{"formula": "LiCd2GaS4", "sg": "I-42m", "case": "neutral Cd vacancy, 32-atom cell, from the pure elements", "xc": "PET-OMat-S (machine-learned potential)", "E_form [eV]": 4.0}
{"formula": "CaAg2SnS4", "sg": "I-42m", "case": "(100) surface, 9.2 Å film", "xc": "MACE-MPA-0+D3(BJ) (machine-learned potential)", "surface energy [J m⁻²]": 0.8}
{"formula": "Nb4Au", "sg": "C2/m", "case": "(100) surface, 20.2 Å thick film", "xc": "r²SCAN", "N(E) within ~0.2 eV of EF [states/eV per atom]": 1.019}
{"formula": "Sr2MgAu4Ge3", "sg": "P-4m2", "case": "Ni-for-Au substitution (site 1 of 3), 1 in every 16 substituted", "xc": "r²SCAN", "N(E) within ~0.4 eV of EF [states/eV per atom]": 0.399}
{"formula": "ordered Si3.5Ge2.5C", "sg": "C2", "case": "neutral C antisite on the Ge site (site 3 of 3), 56-atom cell, chemical potentials of the pure elements", "xc": "vdW-DF2", "remark": "doubtful: it includes the strain energy of another functional's geometry", "E_form [eV]": 0.5}
{"formula": "Sb2SeTe2", "sg": "P21/m", "case": "2D slab, number of layers: 2", "xc": "r2SCAN+D3(BJ)", "cleaving energy [J m⁻²]": 0.3}
{"formula": "2H-AgAlO2", "case": "vanadium-for-Al substitution, 1 in every 8 substituted", "xc": "HSE", "remark": "doubtful", "computed widest band gap in the vicinity of the Fermi level [eV]": 2.200, "observed": "undoped AgAlO2 (β, cristobalite type): band gap = 2.95 eV"}
{"formula": "ThFe2Ge2", "sg": "I4/mmm", "case": "(101) surface, 11.3 Å thick film", "xc": "HSE03", "work function Φ [eV]": 4.6}